Computed values

| Crystal | Symmetry | Method | Remark | max. atomic moment [μ_B] | Magnetization [T] | Fermi-level spin polarization magnitude [%] | Lowest energy among non-FM spin configurations, referenced to FM [meV per magnetic atom] |
|---|---|---|---|---|---|---|---|
| Zn₂MnWS₆ (zinc manganese tungsten sulfide) | #1 | r2SCAN+rVV10 | the magnetic order is undecided | 3.47 | 0.10 | 67 | -6 |